Computed values

Crystal; Case; Functional; Remark; Result
CH3CCH(ads) → CH3C(ads) + CH(ads) on C54-phase TiSi2(111) with Si termination; -; RPBE//rev-vdW-DF2; -; "activation barrier from the adsorbed reactant 1.45 eV; energy of the transition state relative to the gas-phase reactant -0.09 eV"
elementary step *Al(CH3CH(CH2)CH3) → *Al + *CH3CH(CH2)CH3 on the Al termination of Al3Ta(110); -; optB88-vdW//rev-vdW-DF2; the same calculation in rev-vdW-DF2 missed its lab check; activation barrier from the adsorbed reactant 0.63 eV
elementary step CH3CH2CH2C* + * → CH3CH2CHC* + H* on Rh(111); -; r²SCAN+rVV10//rev-vdW-DF2; "the same calculation in rev-vdW-DF2 missed its lab check; the slab's lower magnetic state isn't used"; activation barrier from the adsorbed reactant 0.68 eV
the reaction TiCpCl3* → TiCl3* + (Cp)* on Al-terminated γ-TiAl(110); -; optB88-vdW//rev-vdW-DF2; "the same calculation in rev-vdW-DF2 missed its lab check; DFT didn't follow the whole path; the saddle is mainly another motion than the bond's breaking"; "activation barrier from the adsorbed reactant 1.12 eV; energy of the transition state relative to the gas-phase reactant 0.04 eV"
decomposition of adsorbed CHNH to adsorbed CH and NH over the Mo/N-terminated (001) surface of β-Mo2N; -; RPBE//rev-vdW-DF2; -; activation barrier from the adsorbed reactant 1.54 eV
H atom transfer from adsorbed CHNH to the Al-terminated Al3Ti(110) surface, leaving CNH*; -; RPBE//rev-vdW-DF2; -; activation barrier from the adsorbed reactant 0.99 eV
the reaction CH2C(C)CH* → CHC(C)CH* + H* on Mo(111); -; r²SCAN+rVV10//rev-vdW-DF2; the same calculation in rev-vdW-DF2 missed its lab check; activation barrier from the adsorbed reactant 0.83 eV
SiH4(a) → SiH3(a) + H(a) on the Si-terminated (112) face of the tetragonal polymorph of MoSi2; -; RPBE//rev-vdW-DF2; the reactant is unbound in this method, so this means little; activation barrier from the adsorbed reactant 0.60 eV
reaction Al(CH3CH(CH2)CH3)(Cp)* → Al(Cp)* + CH3CH(CH2)CH3* on Al-terminated RuAl(100); -; r²SCAN+rVV10//rev-vdW-DF2; "the same calculation in rev-vdW-DF2 missed its lab check; the saddle has no imaginary mode on a rigid slab"; activation barrier from the adsorbed reactant 0.76 eV
elementary step CH3CO* + * → CH3C* + O* on W(110); -; optB88-vdW//rev-vdW-DF2; the same calculation in rev-vdW-DF2 missed its lab check; activation barrier from the adsorbed reactant 0.13 eV
Co(CH3NC(CH3)NCH2)* dissociating to Co* + CH3NC(CH3)NCH2* on CoSi(100) terminated by both Co and Si; -; rev-vdW-DF2; this method missed its lab check; activation barrier from the adsorbed reactant 0.75 eV
CH3CH(a) → CH3C(a) + H(a) on IrAl(110)-Al/Ir; -; optB88-vdW//rev-vdW-DF2; the same calculation in rev-vdW-DF2 missed its lab check; activation barrier from the adsorbed reactant 0.57 eV
bond cleavage in CH3NCH* yielding CH2NCH* + H* on ε-TaN(10-11) terminated by N atoms; -; r²SCAN+rVV10//rev-vdW-DF2; the same calculation in rev-vdW-DF2 missed its lab check; activation barrier from the adsorbed reactant 1.21 eV
H atom transfer from adsorbed SiHCH3 to the Si-terminated TaSi2(10-12) surface, leaving SiCH3*; -; RPBE//rev-vdW-DF2; the surface itself rearranges; activation barrier from the adsorbed reactant 0.05 eV
the reaction SiI4* → SiI3* + I* on Ni-terminated δ-Ni2Si(100) (axes b < a < c); -; optB88-vdW//rev-vdW-DF2; "the same calculation in rev-vdW-DF2 missed its lab check; the saddle has no imaginary mode on a rigid slab; the barrier may be too low, as DFT didn't follow the whole path; it probably has a faster way to split; the saddle is mainly another motion than the bond's breaking"; "activation barrier from the adsorbed reactant 0.01 eV; energy of the transition state relative to the gas-phase reactant -2.04 eV"
reaction Al(hfac)(CH3)* → Al(hfac)* + CH3* on Cu(111); hfac: hexafluoroacetylacetonate; RPBE//rev-vdW-DF2; -; activation barrier from the adsorbed reactant 0.72 eV
the reaction CH3C(CH)(CH3)NH2* → CH3C(C)(CH3)NH2* + H* on Ir(111); -; RPBE//rev-vdW-DF2; -; activation barrier from the adsorbed reactant 0.55 eV
reaction HCN* → CN* + H* on Si-terminated ZrSi2(021) (axes c < a < b); -; rev-vdW-DF2; "this method missed its lab check; the surface itself rearranges"; "activation barrier from the adsorbed reactant 1.26 eV; energy of the transition state relative to the gas-phase reactant -0.56 eV"
the reaction CH3CCH2* → CH3CCH* + H* on Ni/Si-terminated NiSi(111); -; RPBE//rev-vdW-DF2; -; activation barrier from the adsorbed reactant 1.42 eV
AlHBr2(a) → AlHBr(a) + Br(a) on Al3Sc(111)-Al/Sc; -; optB88-vdW//rev-vdW-DF2; "the same calculation in rev-vdW-DF2 missed its lab check; the saddle has no imaginary mode on a rigid slab; the saddle is mainly another motion than the bond's breaking"; "activation barrier from the adsorbed reactant 0.08 eV; energy of the transition state relative to the gas-phase reactant -1.85 eV"
reaction Ru(cymene)(chd)* → Ru(cyclo[CH2CHCHCHCHCH])(cymene)* + H* on Ru(0001) precovered with 5.0 H per nm²; 1.59 nm² cell, chd: 1,3-cyclohexadiene, cymene: p-cymene; optB88-vdW//rev-vdW-DF2; "the same calculation in rev-vdW-DF2 missed its lab check on clean surfaces' barriers; the search may have missed a lower arrangement of the layer"; "activation barrier from the adsorbed reactant 0.76 eV; energy of the transition state less that on the clean surface, both relative to the gas 0.11 eV"
RuH2(PF3)3* ⟶ RuH2(PF3)2* + PF3* dissociation on the mixed Ru/Si-terminated (110) facet of RuSi (CsCl type); -; optB88-vdW//rev-vdW-DF2; the same calculation in rev-vdW-DF2 missed its lab check; activation barrier from the adsorbed reactant 0.72 eV
breakup of surface-bound CH3CH2CH3 into an adsorbed CH3CH2CH2 fragment and one hydrogen adatom on the scandium/silicon-terminated (010) face of ScSi (c the shortest axis, b the longest); -; r²SCAN+rVV10//rev-vdW-DF2; "the same calculation in rev-vdW-DF2 missed its lab check; the program warned about an electronic state"; "activation barrier from the adsorbed reactant 1.27 eV; energy of the transition state relative to the gas-phase reactant 0.70 eV"
cleavage of hydrogen from surface-bound CH2NH, with CH2N and H both staying adsorbed, on θ-CuAl2(001) terminated by aluminum; -; RPBE//rev-vdW-DF2; -; "activation barrier from the adsorbed reactant 1.42 eV; energy of the transition state relative to the gas-phase reactant -0.47 eV"